Computed values

formula	symmetry	system	functional	theoretical band gap [eV]	measured
SrRaSTe	R3m, No. 160	on the lattice of BaSrSTe	HSE06	2.41	-
carbon dioxide	C2, No. 5	-	HSE06	9.95	-
sodium lutetium sulfide	R-3m, No. 166	-1.5% biaxial strain in the (0001) plane	DD-RSH-CAM	3.86	-
Hf3Sc5In	Imm2	-	PBEsol	0.00	-
Nb-Cu-Al compound NbCu2Al	P6_3/mmc, No. 194	-	LDA (VWN)	0.00	-
Pb5C3Ge2	I-4m2	-	HSE06	0.00	-
indium aluminum gallium arsenide InAlGa2As4	Amm2, No. 38	-	DD-RSH-CAM+SOC	1.16	-
CaMgPO4F	C2/c	+1.12% shear strain between [100] and [010]	SCAN+rVV10	6.45	-
ScInAlN3	P3m1	-2.25% uniaxial strain along [1-100]	PBEsol	1.52	-
MgHg2BeTe4	P-4m2	-	HISS	1.77	-
cubic indium phosphide	F-43m, No. 216	-	HSEsol	1.26	band gap = 1.35 eV (sphalerite, at Γ)
aluminum antimonate	Cmmm, No. 65	-	LDA	1.91	-
Ru2YGeSi	Fmm2, No. 42	-	r2SCAN	0.00	-
silver iridium sulfide AgIrS2	R3m, No. 160	on the lattice of KIrS2	LDA	0.00	-
TeSe2	R-3m, No. 166	-	r2SCAN+D3(BJ)	0.23	-
SnTiS2Se2	Pm, No. 6	at 4 GPa	rVV10	0.00	-